DFT results

Task: estimate the ωB97X-D3(BJ) result for gaseous Ru(PH2)Cp.
Answer: μ 2.13 D

Task: estimate the r²SCAN ΔSCF result for an In atom (neighbours O at 2.02, 2.28, 2.31, 2.35 and 2.55 Å; H at 1.72 Å; nearest metal In at 3.27 Å; 1.72 Å from the defect) at an O vacancy holding one H (charge -1; as H on metal; the missing O was bonded to 3 In and 1 Ga; nearest metals Ga at 1.7 Å, In at 1.9 Å, In at 2.4 Å, In at 2.5 Å and In at 3.6 Å) in a-InGaO (In:Ga = 3:1) (remark: not checked against measurements; a learned potential made the glass; it may ionize in a larger cell; metals trap two of the electrons, and in HSE06 such forms are almost never as stable as charge +1; without the cell's charged background, about 0.2 eV higher per unit of positive charge).
Answer: ΔEB(In 3d) with respect to the pristine-film In average 0.00 eV

Q: What does RPBE give for a single Nb adatom on Ta(110) (remark: the same calculation in r2SCAN+rVV10 missed its lab check on barriers; functionals disagree on its spin)?
A: The lowest hopping diffusion barrier is 0.455 eV.

Task: estimate the r²SCAN+rVV10 with HSE06 band edges result for Cu on Mo's site in 2H-MoTe2 (space group P63/mmc) (remark: a further charge may be stable; this method missed its lab check).
Answer: highest stable charge q 1 e and lowest stable defect charge state -2 e